compound  case  method  remark  result
clean Ru(0001) surface  reaction [S]* + HfCl4 → Cl* + [S]HfCl3* at a full inhibitor layer of benzenethiol (bound by PhSH → C6H5* + S* + ½ H2; 1.9 per nm²), 1.57 nm² of surface per supercell  r²SCAN+rVV10  not checked against measurements; an unconfirmed saddle  ΔE$_{TS}$ (vs. separated reactants) -0.23 eV; barrier height measured from the adsorbed state 0.55 eV
amorphous SiO2 of ordinary density, built by bond switching  reaction Si-O + NH3 → Si-NH2 + H-O of one molecule with one Si-O bond, at one 1.63 Å bond picked for a low transition state, with the attacked Si bonded to 4 O, and the leaving O to 2 Si at an angle of 133° to the bond  rev-vdW-DF2 on r²SCAN+rVV10 geometries  barely checked against measurements; the glass is a bond-switching model; probably about 0.2 eV too low, to judge by coupled cluster on molecules  E$_{TS}$ (vs. free gas + empty glass) 0.61 eV
bare TiN(100)  reaction Hf(NMe2)4 → C8H23HfN4* + H* (by C-H scission, on the surface's metal atoms; Hf(NMe2)4 = tetrakis(dimethylamido)hafnium) at a full inhibitor layer of bis(dimethylamino)dimethylsilane (bound by SiMe2(NMe2)2 → SiC4H12N* + C2H6N*; 1.1 per nm²), less one molecule per cell,, 1.78 nm² cell  optB88-vdW//r²SCAN+rVV10  not checked against measurements  ΔE$_{TS}$ (vs. separated reactants) -0.41 eV; barrier height measured from the adsorbed state 2.49 eV; ΔE$_{TS}$ = E$_{TS}$(with inhibitor) − E$_{TS}$(without inhibitor), best site on each surface 1.37 eV
amorphous Si$_{3}$N$_{4}$ with 4.3×10¹⁴ cm⁻² NH$_{2}$ and 4.3×10¹⁴ cm⁻² NH  reaction [C11H19O2]* + MoCl5 → Cl* + [C11H19O2]MoCl4 at a full inhibitor layer of 2,2,6,6-tetramethyl-3,5-heptanedione (enol) (bound by Hthd + NH2* → C11H19O2* + NH3; 1.7 per nm²), less one molecule per cell,, 1.16 nm² of surface per supercell  HSE06-D3(BJ)//r²SCAN+rVV10  not checked against measurements; a higher saddle may lie on the way; from a constrained structure, not a true saddle; its edge-sharing tetrahedra may be unusually reactive; its electronic state is in doubt; one patch of a glass that a learned potential made; the reference layer relaxed to a lower form; the slab has a lower form  ΔE$_{TS}$ (vs. separated reactants) 2.79 eV
amorphous Al$_{2}$O$_{3}$ with 7.2 OH per 100 Å² of surface  reaction OH* + PhCOOH → C7H5O2* + H2O (PhCOOH = benzoic acid), 1.11 nm² of surface per supercell  HSE06-D3(BJ)//r²SCAN+rVV10  r2SCAN+rVV10 missed its lab check on barriers; a lower path may exist; an unconfirmed saddle; one patch of a glass that a learned potential made; the slab has a lower form  ΔE$_{TS}$ (vs. separated reactants) -1.18 eV
bare Co(0001)  reaction [C2H3O2]* + Hf(NMe2)4 → NMe2* + [C2H3O2]Hf(NMe2)3* (Hf(NMe2)4 = tetrakis(dimethylamido)hafnium) at a full inhibitor layer of acetic acid (bound by AcOH → C2H3O2* + ½ H2; 6.8 per nm²), 1.47 nm² cell  rev-vdW-DF2//r²SCAN+rVV10  not checked against measurements; from a constrained structure, not a true saddle  ΔE$_{TS}$ (vs. separated reactants) 2.69 eV; barrier height measured from the adsorbed state 3.26 eV
clean W(110) surface  reaction HfCl4 → HfCl3* + Cl* at a full inhibitor layer of acetic acid (bound by AcOH → C2H3O2* + ½ H2; 7.4 per nm²), 1.48 nm² of surface per supercell  rev-vdW-DF2//r²SCAN+rVV10  not checked against measurements; from a constrained structure, not a true saddle; the inhibitors move aside, over an unknown barrier; the top may be a constrained point on the way into the layer  ΔE$_{TS}$ (vs. separated reactants) 0.98 eV; barrier height measured from the adsorbed state 1.78 eV; ΔE$_{TS}$ = E$_{TS}$(with inhibitor) − E$_{TS}$(without inhibitor), best site on each surface 3.60 eV
methylated silica glass (SiCOH) with equal numbers of methyl groups and Si atoms (simulation cell Si$_{22}$C$_{22}$O$_{33}$H$_{66}$)  reaction Si-CH3 + HCl → Si-Cl + CH4 of one molecule with one Si-CH3 bond, at one 1.84 Å Si–C linkage selected for a low-energy saddle point, target Si bonded to 3 O and 1 C, leaving C to 3 H and 1 Si, with Si–C–X angles of 111°, 111° and 112°  r²SCAN+rVV10  barely checked against measurements; the glass is a bond-switching model; probably about 0.2 eV too low, to judge by coupled cluster on molecules  E$_{TS}$ (vs. free gas + empty glass) 1.19 eV; activation energy relative to the molecule's lowest-energy state next to the bond 1.68 eV